When CH2CCHC(ads) → CH2C(ads) + CHC(ads) on Ir(111) is calculated with r2SCAN+rVV10//rev-vdW-DF2 (remark: not checked against measurements), the ΔE_rxn (species adsorbed separately) is 0.19 eV. When surface decomposition of CH3CHCHC* to CH2CHCHC* + H* on the Si termination of tetragonal-phase WSi2(112) is calculated with RPBE//rev-vdW-DF2 (remark: not checked against measurements; the surface itself rearranges), the ΔE_rxn (species adsorbed separately) is -0.23 eV. We ran RPBE//rev-vdW-DF2 on the reaction Rh(cod)(Cp)* + O* → Rh(cyclo[CH2CH2CHCHCH2CHCHCH])(Cp)* + OH* on Rh(211) (cod: 1,5-cyclooctadiene) (remark: this method puts whole depositions too far uphill) and found that its ΔE_rxn (species adsorbed separately) is -1.56 eV. When the reaction CHNH* → CH* + NH* on Si/Ti-terminated C54-TiSi2(131) (axes a < b < c) is calculated with r2SCAN+rVV10//rev-vdW-DF2 (remark: not checked against measurements), the ΔE_rxn (species adsorbed separately) is -1.21 eV. We ran RPBE//r2SCAN+rVV10 on the reaction WCl4* → WCl3* + Cl* (further dissociation; following WCl5 → WCl4* + Cl*; the grafted W is bonded to four Ru of the surface) on bare Ru(0001) (1.01 nm² cell) (remark: not checked against measurements; its electronic state is in doubt) and found that its reaction energy (ΔE_rxn) is -0.13 eV and its reaction energy into the product at the optimal site identified is -0.45 eV. We ran optB88-vdW//r2SCAN+rVV10 on the reaction O-H* + Ru(C6H6)(chd) → O-Ru(C6H6)(chd·H)* (Ru(C6H6)(chd) = (benzene)(1,3-cyclohexadiene)ruthenium) on Cu2O(100) with 5.6 bridging OH per 100 Å² (model for the native oxide on copper) (1.43 nm² supercell) (remark: not checked against measurements) and found that its energy change of reaction from isolated reactants to adsorbed products is -0.27 eV. We ran r2SCAN+rVV10//rev-vdW-DF2 on the formation of TiCl3* and CH3CH(CH2)CH3* from Ti(CH3CH(CH2)CH3)Cl3* on the Al-terminated (110) facet of γ-phase TiAl (remark: this method puts whole depositions too far uphill; the energy of spin polarization is rev-vdW-DF2's; the slab's lower magnetic state isn't used) and found that its ΔE_rxn (species adsorbed separately) is 0.46 eV. We ran HSE06-D3(BJ)//r2SCAN+rVV10 on the reaction [C6H13S]* + HfCl4 → Cl* + [C6H13S]HfCl3 at a full inhibitor layer of hexanethiol (bound by HexSH + OH* → C6H13S* + H2O; 4.2 per nm²), less one molecule per cell, on a-HfO2 (6.7 OH/nm²) (1.19 nm² supercell) (remark: not checked against measurements; in the adsorbed product the ligand only bridges to the surface; one patch of a glass that a learned potential made) and found that its energy change of reaction from isolated reactants to adsorbed products is -1.50 eV.